DFT results

1. CdMgZn2Se2Te2 (space group Cmm2, orthorhombic): DFT (PBEsol) (remark: doubtful: it includes the strain energy of another functional's geometry) energy of mixing from CdZn3Se2Te2 and CdMg3Se2Te2 in the Cmm2 structure 6.225 meV/atom